DFT results

* h-TiAl2, +4.5% shear deformation between [100] and [001]: hybrid DFT (HSE06) lowest optical-branch frequency at the BZ center (negative for an imaginary mode) 222.3 cm^-1